Simulation summary

Ag₃TaZn₂ in P4/mmm, No. 123 by DFT-PBEsol -> bulk modulus B 133 GPa
Ir4Ga3Si in P4/mmm by DFT-PBEsol -> bulk modulus B 242 GPa